CMoN2Ti2 in P3m1 / PBEsol / density of states within about 0.2 eV of the Fermi level 0.461 states/eV per atom / shear modulus (Hill average) 185.2 GPa / Young's modulus (Hill average) 463.0 GPa / elastic constant C11 551.5 GPa / elastic constant C12 158.3 GPa / elastic constant C13 214.1 GPa
CsCl-type AgLi, +2% (110) biaxial strain, out-of-plane dimension fixed / r2SCAN / density of states within about 0.2 eV of the Fermi level 0.276 states/eV per atom / mean Fermi velocity 10.74 10⁵ m/s / Drude plasma energy (mean over directions) 7.537 eV / resistivity times mean free path, ρλ (mean over directions) 10.14 10⁻¹⁶ Ω m² / energy relative to the unstrained cell 3.629 meV/atom / mean in-plane stress, positive in tension 1.793 GPa
C4Nb2TaW in P4/mmm / PBE (remark: doubtful) / density of states within about 0.2 eV of the Fermi level 0.374 states/eV per atom
ordered Hf0.5Zr0.5N in P4/mmm / optB88-vdW / density of states within about 0.2 eV of the Fermi level 0.317 states/eV per atom / mean Fermi velocity 9.959 10⁵ m/s